When a periodic (001) heterostructure of rutile-structured TiO2 and ZrO2 (5 and 1 cation planes in turn, stress-free, space group Cmcm, the ideal rutile cell's axes a ≤ b, single domain at 0 K and fixed strain) is calculated with r2SCAN+rVV10 with PBEsol's Born charges and ε∞ (remark: this method missed its lab check; the rutile cell can't hold a distortion that may lower it; a very soft mode makes the permittivity uncertain normal to the layers; functionals disagree over twofold along one direction; undoped rutile TiO2 comes out much too soft), the mean static permittivity is 267, the static permittivity normal to the layers is 590, the static permittivity along a is 105, the static permittivity along b is 105 and the static permittivity along c is 590.
We ran r2SCAN+rVV10 with PBEsol's Born charges and ε∞ on Sc/Sb co-substituted rutile TiO2 (4 Sc and 4 Sb per 8 f.u., each replacing one Ti) (lowest arrangement found, stress-free, space group Cmmm, the ideal rutile cell's axes a ≤ b, single domain at 0 K and fixed strain) (remark: this method missed its lab check; undoped rutile TiO2 comes out much too soft) and found that its mean static permittivity is 13.9, its static permittivity along a is 13.5, its static permittivity along b is 13.5 and its static permittivity along c is 14.6.
When tetragonal (P42/nmc) HfO2 doped with 6.25 at.% Ce (cation basis) (clamped to the polar phase's (111) plane at -2% biaxial strain, in its own lowest orientation, one quasi-random Hf30Ce2O64 cell) is calculated with r2SCAN meta-GGA (remark: the same calculation in r2SCAN+rVV10 missed its lab check; the tetragonal cell is distorted, and is tetragonal only on average), the mean static permittivity (at fixed strain) is 25.4, the static permittivity normal to the film (at fixed strain, with its fourfold axis at about 55° to the film's normal) is 21.9, the lowest principal static permittivity (at fixed strain) is 16.4, the middle principal static permittivity (at fixed strain) is 26.2 and the highest principal static permittivity (at fixed strain) is 33.5.
We ran DFT (PBEsol) on orthorhombic (oIII, Pca2_1) Hf0.5Zr0.5O2 with 3.12% of its oxygen sites left vacant without charge compensation ((111) film at -2% biaxial strain, one quasi-random Hf16Zr16O62 cell) (remark: not checked against measurements) and found that its mean static permittivity (at fixed strain) is 23.0, its static permittivity normal to the film (at fixed strain) is 24.3, its mean optical permittivity is 5.82, its static permittivity along the long axis a (at fixed strain) is 20.5, its static permittivity along b (at fixed strain) is 24.8 and its static permittivity along the polar axis c (at fixed strain) is 23.7.
When perovskite-type LaScO3 ((001) film at -1% biaxial strain, space group P21/m, pseudocubic axes a ≤ b, single domain at 0 K and fixed strain) is calculated with r2SCAN+rVV10 with PBEsol's Born charges and ε∞ (remark: not checked against measurements), the mean static permittivity is 28.5, the static permittivity normal to the film is 30.6, the static permittivity along a is 27.0, the static permittivity along b is 28.0 and the static permittivity along c is 30.6.
When polar orthorhombic (Pca21) Hf0.5Zr0.5O2 ((011) film at -2% biaxial strain, one quasi-random Hf16Zr16O64 cell) is calculated with r2SCAN meta-GGA (remark: not checked against measurements), the mean static permittivity (at fixed strain) is 22.5, the static permittivity normal to the film (at fixed strain) is 24.5, the mean optical permittivity is 4.89, the static permittivity along the long axis a (at fixed strain) is 19.2, the static permittivity along b (at fixed strain) is 24.7 and the static permittivity along the polar axis c (at fixed strain) is 23.5.
When F-doped anatase TiO2 with 4 F substituting for O and 1 titanium vacancy per 16 formula units (lowest arrangement found, stress-free, space group C2, the ideal anatase cell's axes a ≤ b, single domain at 0 K and fixed strain) is calculated with DFT-LDA (remark: the same calculation in r2SCAN+rVV10 missed its lab check), the mean static permittivity is 41.5, the static permittivity along a is 50.4, the static permittivity along b is 50.4 and the static permittivity along c is 23.7.
When monoclinic (P21/c) Hf0.75Zr0.25O2 with La on 6.25% of the cation sites and compensating vacancies on 1.56% of the O sites (stress-free, one quasi-random Hf23Zr7La2O63 cell) is calculated with HSE06 hybrid DFT, the mean static permittivity (at fixed strain) is 18.4, the lowest principal static permittivity (at fixed strain) is 15.7, the middle principal static permittivity (at fixed strain) is 19.1 and the highest principal static permittivity (at fixed strain) is 20.4.
We ran r2SCAN+rVV10 on Pca2₁ Hf0.5Zr0.5O2 with Y on 6.25% and Ta on 6.25% of the cation sites ((001) film at +2% biaxial strain, one quasi-random Hf14Zr14Y2Ta2O64 cell) (remark: not checked against measurements) and found that its mean static permittivity (at fixed strain) is 26.2, its static permittivity normal to the film (at fixed strain) is 26.8, its mean optical permittivity is 4.89, its static permittivity along the long axis a (at fixed strain) is 21.6, its static permittivity along b (at fixed strain) is 30.4 and its static permittivity along the polar axis c (at fixed strain) is 26.8.
When the polar Pca2₁ phase of ZrO2 with 9.38 cat.% Ce (stress-free, one quasi-random Zr29Ce3O64 cell) is calculated with r2SCAN meta-GGA, the mean static permittivity (at fixed strain) is 28.1, the static permittivity along the long axis a (at fixed strain) is 23.3, the static permittivity along b (at fixed strain) is 29.6 and the static permittivity along the polar axis c (at fixed strain) is 31.4.
When tetragonal (P42/nmc) HfO2:Nb,N with Nb at a cation-site fraction of 3.12% and N at an anion-site fraction of 1.56% (stress-free, one quasi-random Hf31NbO63N cell) is calculated with HSE06 hybrid DFT (remark: the same calculation in r2SCAN+rVV10 missed its lab check; the tetragonal cell is distorted, and is tetragonal only on average; functionals disagree widely), the mean static permittivity (at fixed strain) is 27.8, the lowest principal static permittivity (at fixed strain) is 18.4, the middle principal static permittivity (at fixed strain) is 31.8 and the highest principal static permittivity (at fixed strain) is 33.1.
When polar orthorhombic (Pca21) ZrO2 with Al on 6.25% of the cation sites and Ta on 6.25% of the cation sites (stress-free, one quasi-random Zr28Al2Ta2O64 cell) is calculated with DFT (PBEsol), the mean static permittivity (at fixed strain) is 27.0, the static permittivity along the long axis a (at fixed strain) is 21.9, the static permittivity along b (at fixed strain) is 29.5 and the static permittivity along the polar axis c (at fixed strain) is 29.7.
When P21/c ZrO2 (clamped to the polar phase's (111) plane at +2% biaxial strain, in its own lowest orientation) is calculated with r2SCAN+rVV10 (remark: not checked against measurements), the mean static permittivity (at fixed strain) is 21.3, the static permittivity normal to the film (at fixed strain, with its long axis at about 55° to the film's normal, its twofold axis at about 55° to the film's normal and the normal within its obtuse angle) is 22.0, the mean optical permittivity is 5.04, the lowest principal static permittivity (at fixed strain) is 18.1, the middle principal static permittivity (at fixed strain) is 22.4 and the highest principal static permittivity (at fixed strain) is 23.4.
When Sr5Ti4O13 in the Ruddlesden-Popper structure ((001) film at -2% biaxial strain, space group Ccce, the ideal Ruddlesden-Popper cell's axes a ≤ b, single domain at 0 K and fixed strain) is calculated with r2SCAN+rVV10 with PBEsol's Born charges and ε∞ (remark: this method missed its lab check), the mean static permittivity is 83.9, the static permittivity normal to the film is 72.9, the static permittivity along a is 89.4, the static permittivity along b is 89.4 and the static permittivity along c is 72.9.
We ran DFT-LDA on monoclinic P21/c ZrO2 with 6.25% cation-site Sr doping and 3.12% of O sites vacant for charge compensation (clamped to the polar phase's (001) plane at +2% biaxial strain, in its own lowest orientation, one quasi-random Zr30Sr2O62 cell) (remark: not checked against measurements) and found that its mean static permittivity (at fixed strain) is 19.9, its static permittivity normal to the film (at fixed strain, with its long axis in the film's plane and its twofold axis in the film's plane) is 22.4, its mean optical permittivity is 5.14, its lowest principal static permittivity (at fixed strain) is 17.5, its middle principal static permittivity (at fixed strain) is 19.8 and its highest principal static permittivity (at fixed strain) is 22.5.
When oxygen-deficient tetragonal Hf0.5Zr0.5O2 (P42/nmc), 6.25% of O sites vacant with no charge compensation (stress-free, one quasi-random Hf16Zr16O60 cell) is calculated with r2SCAN meta-GGA (remark: the same calculation in r2SCAN+rVV10 missed its lab check), the mean static permittivity (at fixed strain) is 72.6, the lowest principal static permittivity (at fixed strain) is 19.3, the middle principal static permittivity (at fixed strain) is 78.0 and the highest principal static permittivity (at fixed strain) is 120.6.
When a perovskite cell of 8 BaTiO3 units with 5 of its barium atoms replaced by calcium (one quasi-random cell, stress-free, space group Pmm2, pseudocubic axes a ≤ b ≤ c, single domain at 0 K and fixed strain) is calculated with DFT-LDA (remark: the same calculation in r2SCAN+rVV10 missed its lab check; the perovskite cell's tilts and polarity may come from its cation order; the cell is polar, so this may be a frozen ferroelectric's response), the mean static permittivity is 117, the static permittivity along a is 172, the static permittivity along b is 142 and the static permittivity along c is 35.9.
We ran DFT-LDA on 6.25 cat.% Sr-doped tetragonal (P42/nmc) HfO2 with charge-compensating vacancies on 3.12% of the oxygen sites and the dopants filling consecutive cation planes perpendicular to the c axis of the polar phase (stress-free, Hf30Sr2O62 cell) (remark: the same calculation in r2SCAN+rVV10 missed its lab check; the tetragonal cell is distorted, and is tetragonal only on average) and found that its mean static permittivity (at fixed strain) is 27.5, its lowest principal static permittivity (at fixed strain) is 25.1, its middle principal static permittivity (at fixed strain) is 27.8 and its highest principal static permittivity (at fixed strain) is 29.7.
When the polar Pca2₁ phase of HfO2 with 6.25 cat.% Te (stress-free, one quasi-random Hf30Te2O64 cell) is calculated with r2SCAN meta-GGA, the mean static permittivity (at fixed strain) is 22.9, the static permittivity along the long axis a (at fixed strain) is 21.1, the static permittivity along b (at fixed strain) is 24.9 and the static permittivity along the polar axis c (at fixed strain) is 22.7.
We ran r2SCAN+rVV10 with PBEsol's Born charges and ε∞ on Ti-site co-substituted SrTiO3 perovskite (1 Zn + 2 Ta, 4-f.u. cell) (lowest arrangement found, stress-free, space group P1, pseudocubic axes a ≤ b ≤ c, single domain at 0 K and fixed strain) (remark: this method missed its lab check; a very soft mode makes the permittivity uncertain along one axis; functionals disagree over twofold along one direction; functionals disagree on whether it's polar; the cell is polar, so this may be a frozen ferroelectric's response; omits the quantum motion that keeps real SrTiO3 non-polar) and found that its mean static permittivity is 720, its static permittivity along a is 1140, its static permittivity along b is 290 and its static permittivity along c is 740.
When Cd-doped tetragonal (P42/nmc) ZrO2 with Cd on 6.25% of cation sites and compensating vacancies on 3.12% of O sites (stress-free, one quasi-random Zr30Cd2O62 cell) is calculated with DFT-LDA (remark: the same calculation in r2SCAN+rVV10 missed its lab check), the mean static permittivity (at fixed strain) is 38.8, the lowest principal static permittivity (at fixed strain) is 23.7, the middle principal static permittivity (at fixed strain) is 41.7 and the highest principal static permittivity (at fixed strain) is 51.0.
We ran DFT (PBEsol) on cadmium-doped HfO2 in the polar Pca2_1 phase, Cd on 6.25% of cation sites with compensating V_O on 3.12% of O sites (stress-free, one quasi-random Hf30Cd2O62 cell) and found that its mean static permittivity (at fixed strain) is 21.8, its static permittivity along the long axis a (at fixed strain) is 20.0, its static permittivity along b (at fixed strain) is 23.1 and its static permittivity along the polar axis c (at fixed strain) is 22.4.
When Al-doped anatase TiO2 with 2 Al substituting for Ti and 1 oxygen vacancy per 8 formula units (lowest arrangement found, stress-free, space group P-1, the ideal anatase cell's axes a ≤ b, single domain at 0 K and fixed strain) is calculated with DFT-LDA (remark: the same calculation in r2SCAN+rVV10 missed its lab check; the anatase cell is partly reconstructed; a lower form of the anatase cell exists; its symmetry isn't settled), the mean static permittivity is 18.7, the static permittivity along a is 16.8, the static permittivity along b is 20.7 and the static permittivity along c is 18.5.
We ran DFT-LDA on the tetragonal polymorph of HfO2 (P42/nmc) with 6.25% of its cation sites taken by Sc and 6.25% by Ta (stress-free, one quasi-random Hf28Sc2Ta2O64 cell) (remark: the same calculation in r2SCAN+rVV10 missed its lab check; the cell is held, and may deform if free; functionals disagree widely) and found that its mean static permittivity (at fixed strain) is 61.9, its lowest principal static permittivity (at fixed strain) is 19.0, its middle principal static permittivity (at fixed strain) is 72.6 and its highest principal static permittivity (at fixed strain) is 94.0.
When orthorhombic (oIII, Pca2_1) Hf0.5Zr0.5O2 with 1.56% of its oxygen sites left vacant without charge compensation ((001) film at +2% biaxial strain, one quasi-random Hf16Zr16O63 cell) is calculated with r2SCAN+rVV10 (remark: not checked against measurements), the mean static permittivity (at fixed strain) is 25.2, the static permittivity normal to the film (at fixed strain) is 25.7, the mean optical permittivity is 5.09, the static permittivity along the long axis a (at fixed strain) is 21.5, the static permittivity along b (at fixed strain) is 28.3 and the static permittivity along the polar axis c (at fixed strain) is 25.7.
We ran r2SCAN meta-GGA on calcium-doped HfO2 in the polar Pca2_1 phase, Ca on 6.25% of cation sites with compensating V_O on 3.12% of O sites (stress-free, one quasi-random Hf30Ca2O62 cell) and found that its mean static permittivity (at fixed strain) is 21.3, its static permittivity along the long axis a (at fixed strain) is 19.2, its static permittivity along b (at fixed strain) is 22.2 and its static permittivity along the polar axis c (at fixed strain) is 22.6.
We ran DFT-LDA on a periodic (001) heterostructure of rutile-structured TiO2 and SnO2 (3 and 3 cation planes in turn, stress-free, space group Amm2, the ideal rutile cell's axes a ≤ b, single domain at 0 K and fixed strain) (remark: the same calculation in r2SCAN+rVV10 missed its lab check; the cell is polar, so this may be a frozen ferroelectric's response; undoped rutile TiO2 comes out much too soft) and found that its mean static permittivity is 64.4, its static permittivity normal to the layers is 24.6, its static permittivity along a is 84.3, its static permittivity along b is 84.3 and its static permittivity along c is 24.6.
When m-phase Hf0.5Zr0.5O2 (P21/c) with a tin content of 18.8% of all cations (stress-free, one quasi-random Hf13Zr13Sn6O64 cell) is calculated with HSE06 hybrid DFT, the mean static permittivity (at fixed strain) is 18.6, the lowest principal static permittivity (at fixed strain) is 15.0, the middle principal static permittivity (at fixed strain) is 19.0 and the highest principal static permittivity (at fixed strain) is 22.0.
When anatase-type TiO2 doped with 1 Ti-site Ba and 2 O-site F per 16 formula units (lowest arrangement found, stress-free, space group P-4m2, the ideal anatase cell's axes a ≤ b, single domain at 0 K and fixed strain) is calculated with DFT-LDA (remark: the same calculation in r2SCAN+rVV10 missed its lab check), the mean static permittivity is 37.7, the static permittivity along a is 43.7, the static permittivity along b is 43.7 and the static permittivity along c is 25.5.
We ran DFT-LDA on tetragonal (P42/nmc) HfO2 doped with 6.25 at.% Ti (cation basis) (clamped to the polar phase's (001) plane at -3% biaxial strain, in its own lowest orientation, one quasi-random Hf30Ti2O64 cell) (remark: the same calculation in r2SCAN+rVV10 missed its lab check; the tetragonal cell is distorted, and is tetragonal only on average) and found that its mean static permittivity (at fixed strain) is 32.3, its static permittivity normal to the film (at fixed strain, with its fourfold axis along the film's normal) is 18.5, its lowest principal static permittivity (at fixed strain) is 18.5, its middle principal static permittivity (at fixed strain) is 35.1 and its highest principal static permittivity (at fixed strain) is 43.3.
We ran r2SCAN+rVV10 on Pca2₁ HfO2:N (3.12% anion-site substitution, 1.56% of O sites vacant for charge compensation) ((111) film at -2% biaxial strain, Hf32O61N2 cell) (remark: not checked against measurements) and found that its mean static permittivity (at fixed strain) is 20.0, its static permittivity normal to the film (at fixed strain) is 21.3, its mean optical permittivity is 4.82, its static permittivity along the long axis a (at fixed strain) is 18.0, its static permittivity along b (at fixed strain) is 20.8 and its static permittivity along the polar axis c (at fixed strain) is 21.2.
When tetragonal (P42/nmc) HfO2 with Si on 6.25% of the cation sites (clamped to the polar phase's (111) plane at +2% biaxial strain, in its own lowest orientation, one quasi-random Hf30Si2O64 cell) is calculated with r2SCAN+rVV10 (remark: this method missed its lab check; the tetragonal cell is distorted, and is tetragonal only on average), the mean static permittivity (at fixed strain) is 27.0, the static permittivity normal to the film (at fixed strain, with its fourfold axis at about 55° to the film's normal) is 26.8, the lowest principal static permittivity (at fixed strain) is 20.5, the middle principal static permittivity (at fixed strain) is 29.0 and the highest principal static permittivity (at fixed strain) is 31.6.